Calculated properties

Q: What does r²SCAN give for Zr5Ru3 (P4/mmm) (remark: without LO-TO splitting)?
A: The highest phonon wavenumber at q = 0 (without LO–TO splitting) is 251 cm-1.